Computed values

r2SCAN gives La3AgGa2 [P4/mmm, #123] (remark: metallic, and in good metals electrons carry most of the heat) a B/G ratio of 2.38, a longitudinal speed of sound of 3.54 km/s, a transverse acoustic velocity of 1.84 km/s, an average sound velocity of 2.06 km/s, a Debye temperature θ_D of 204 K and an amorphous limit of the lattice thermal conductivity of 0.44 W/mK. r²SCAN+U predicts that MgNi2TeO6 [P2_1/c, #14] has a B/G ratio of 1.68, a longitudinal speed of sound of 6.71 km/s, a transverse acoustic velocity of 3.87 km/s, an average sound velocity of 4.30 km/s, a Debye temperature θ_D of 586 K and an amorphous limit of the lattice thermal conductivity of 1.7 W/mK. r2SCAN gives Ta12WO33 [C2] a B/G ratio of 2.38, a longitudinal speed of sound of 6.27 km/s, a transverse acoustic velocity of 3.25 km/s, an average sound velocity of 3.64 km/s, a Debye temperature θ_D of 451 K and an amorphous limit of the lattice thermal conductivity of 1.2 W/mK. r²SCAN+rVV10 gives C10H13NaO9 [P-1, #2] a B/G ratio of 2.76, a longitudinal speed of sound of 3.83 km/s, a transverse acoustic velocity of 1.89 km/s, an average sound velocity of 2.12 km/s, a Debye temperature θ_D of 307 K and an amorphous limit of the lattice thermal conductivity of 1.0 W/mK. r2SCAN gives Cu2Au2Zn [C2/m, #12] (remark: metallic, and in good metals electrons carry most of the heat) a B/G ratio of 5.08, a longitudinal speed of sound of 3.72 km/s, a transverse acoustic velocity of 1.47 km/s, an average sound velocity of 1.66 km/s, a Debye temperature θ_D of 204 K and an amorphous limit of the lattice thermal conductivity of 0.63 W/mK. r²SCAN+rVV10 predicts that La3Cu3Bi4 [I-43d, #220] has a B/G ratio of 1.49, a longitudinal speed of sound of 3.75 km/s, a transverse acoustic velocity of 2.23 km/s, an average sound velocity of 2.47 km/s, a Debye temperature θ_D of 251 K and an amorphous limit of the lattice thermal conductivity of 0.53 W/mK. r2SCAN gives Ag2ScF5 [Pnma, #62] a B/G ratio of 3.84, a longitudinal speed of sound of 4.11 km/s, a transverse acoustic velocity of 1.81 km/s, an average sound velocity of 2.04 km/s, a Debye temperature θ_D of 258 K and an amorphous limit of the lattice thermal conductivity of 0.78 W/mK. r2SCAN predicts that V6Mo5Al [Immm, #71] (remark: metallic, and in good metals electrons carry most of the heat) has a B/G ratio of 2.87, a longitudinal speed of sound of 6.41 km/s, a transverse acoustic velocity of 3.12 km/s, an average sound velocity of 3.51 km/s, a Debye temperature θ_D of 431 K and an amorphous limit of the lattice thermal conductivity of 1.2 W/mK. r²SCAN+U predicts that NdMnO3 [Pnma] has a B/G ratio of 2.21, a longitudinal speed of sound of 5.99 km/s, a transverse acoustic velocity of 3.18 km/s, an average sound velocity of 3.56 km/s, a Debye temperature θ_D of 462 K and an amorphous limit of the lattice thermal conductivity of 1.3 W/mK. r2SCAN predicts that Ag2Hg2Te3O12 [P2_1/c, #14] has a B/G ratio of 2.53, a longitudinal speed of sound of 3.88 km/s, a transverse acoustic velocity of 1.97 km/s, an average sound velocity of 2.21 km/s, a Debye temperature θ_D of 274 K and an amorphous limit of the lattice thermal conductivity of 0.75 W/mK. r2SCAN predicts that ScHf3Zn8 [P3m1, #156] (remark: metallic, and in good metals electrons carry most of the heat) has a B/G ratio of 1.63, a longitudinal speed of sound of 4.68 km/s, a transverse acoustic velocity of 2.72 km/s, an average sound velocity of 3.02 km/s, a Debye temperature θ_D of 355 K and an amorphous limit of the lattice thermal conductivity of 0.88 W/mK. r2SCAN predicts that La2Mg7 [R-3m] (remark: metallic, and in good metals electrons carry most of the heat) has a B/G ratio of 1.77, a longitudinal speed of sound of 4.67 km/s, a transverse acoustic velocity of 2.65 km/s, an average sound velocity of 2.94 km/s, a Debye temperature θ_D of 292 K and an amorphous limit of the lattice thermal conductivity of 0.62 W/mK.